Computed values

Within GGA-PBEsol, LiNbO3-type MgTiO3 (space group R3c) is found to have an elastic constant C13 of 97.77 GPa, an elastic constant C33 of 265.2 GPa, an elastic constant C44 of 73.32 GPa, a Poisson's ratio (Hill average) of 0.289, a longitudinal speed of sound in a polycrystal of 8.487 km/s and a transverse speed of sound in a polycrystal of 4.626 km/s. In experiments on MgTiO3 (ilmenite structure, R-3), the longitudinal speed of sound is 8.38 km/s (polycrystal) and the transverse speed of sound is 4.49 km/s (polycrystal). Within PET-MAD-S 1.6 (machine-learned potential), SnCaTeO6 (space group P312, #149) is found to have a bulk modulus of 105 GPa. MgSr2Ba (space group Fm-3m, #225) was studied in vdW-DF3-opt2 (remark: without LO-TO splitting), where its highest zone-center phonon frequency equals 121 cm-1. La2Pt4ZnAg3 (space group C222) (+2% biaxial strain in the (100) plane, other dimensions held) was studied in SevenNet-l3i5 (machine-learned potential) (remark: without LO-TO splitting), where its highest zone-center phonon frequency equals 156 cm-1.